First-principles data

formula & space group & system & functional & remark & E_vac − EF [eV] & experimental value \\
\hline
Hf5Bi4 (001) & I4/m & 3.8 Å slab & r2SCAN+D3(BJ) & - & 4.19 & - \\
AgIn (10-10) & P6/mmm & 8.2 Å slab & r2SCAN meta-GGA & doubtful & 4.10 & - \\
Pd8GaGe2 & Immm & (001) surface, 11.6 Å film & HSE06 hybrid DFT & - & 4.81 & - \\
BaMg2Au (001) & Cmcm & 16.8 Å slab & HSE06 hybrid DFT & - & 3.15 & - \\
Pd13Sn2 (010) & P-1 & 11.9 Å slab & r2SCAN meta-GGA & - & 4.73 & - \\
W6Ni7 & R-3m & (10-11) surface, 4.0 Å film & r2SCAN+rVV10 & - & 4.67 & - \\
Ag3ZnIn3 (0001) & P63/mmc & 8.9 Å slab & HISS & - & 4.21 & - \\
BaSrPdAg & F-43m & (110) surface, 13.5 Å film & HSE06 hybrid DFT & - & 2.15 & - \\
L12 MnNi3 (311) & - & 6.3 Å slab & HISS & - & 3.93 & - \\
InSb-IV & Cmcm & (110) surface, 4.3 Å film & GGA-PBEsol & doubtful: the cells may differ in a second way, such as a distortion that only some of them made, so their differences needn't come from the stated change & 4.66 & InSb (F-43m): work function 4.75 eV (single crystal, (110) face, n-type) \\
ZrTiN (001) & C2/m & 14.8 Å slab & HSE06 hybrid DFT & - & 3.76 & - \\
Pd4BiAs3 (010) & Imm2 & 12.0 Å slab & optB88-vdW & - & 5.12 & - \\
CrRh2 & - & (10-10)-cut slab, roughly 12 Å in thickness, outermost Rh sites occupied by Ru & r2SCAN meta-GGA & doubtful & 4.83 & - \\
WMo3 (110) & Fm-3m & 4.4 Å slab & r2SCAN meta-GGA & - & 4.40 & - \\
Sc4HfN5 (010) & Immm & 4.5 Å slab & r2SCAN meta-GGA & - & 2.17 & - \\
PtAg3 (311) & Pm-3m & 6.0 Å slab & GGA-PBEsol & - & 4.64 & - \\
CoSeBr & Pmmn & two-dimensional crystal, number of layers: 1 & DFT-LDA & - & 5.90 & - \\
MnB & Cmcm & (100) surface, 5.8 Å film & r2SCAN meta-GGA & - & 4.08 & - \\
TiSe2 & Fd-3m & (001) surface, 12.6 Å film & optB86b-vdW & - & 5.63 & - \\
ScAgCuIn (110) & F-43m & 9.2 Å slab & r2SCAN+D3(BJ) & - & 4.14 & - \\
Ti8Zn & I4/mmm & (110) surface, 12.2 Å film & r2SCAN meta-GGA & - & 4.02 & - \\
Mn2Zn5 (110) & C2/c & 8.6 Å slab & HISS & not the ground state & 4.22 & - \\
PtNi6Zn2 (100) & C2/m & 11.3 Å slab & GGA-PBEsol & - & 4.51 & - \\
PtPd2Ag6 & C2/m & (100) surface, 16.9 Å film & vdW-DF3-opt2 & - & 4.72 & - \\
La3PAs2 & Immm & (001) surface, 19.3 Å film & r2SCAN meta-GGA & - & 3.46 & - \\
La2Sb (110) & Pnma & 8.1 Å slab & vdW-DF3-opt2 & - & 3.22 & - \\
SrAu6Si (10-10) & R-3m & 3.9 Å slab & HSE06 hybrid DFT & - & 4.09 & - \\
Au3In & - & (001)-cut slab, approximately 10 Å thick & BEEF-vdW & doubtful & 4.72 & - \\
LaPd4Sn2 (100) & P42/mnm & 4.0 Å slab & HSE06 hybrid DFT & - & 4.36 & - \\
Mg6AuBi2 (10-10) & P-62m & 13.2 Å slab & r2SCAN meta-GGA & doubtful & 3.67 & - \\
Pt5Cu (110) & P4/mmm & 7.8 Å slab & HSE06 hybrid DFT & - & 5.53 & - \\
ScHfCu & - & (100)-cut slab, roughly 8 Å in thickness, outermost Cu sites occupied by Li & GGA-PBEsol & - & 3.21 & - \\